compound	symmetry	system	theory	result
zinc monoselenide (ZnSe)	-	(001) biaxial strain, ε = -1.5%	PBE	ΔE vs. the undeformed cell 2.167 meV/atom; average in-plane stress (tensile positive) -1.071 GPa
CaZrCo4Si4	C2/m, no. 12	uniaxially strained by -1.5% along [010]	PET-OMat-S (machine-learned potential)	ΔE vs. the undeformed cell 1.984 meV/atom; uniaxial stress (tension positive) -2.971 GPa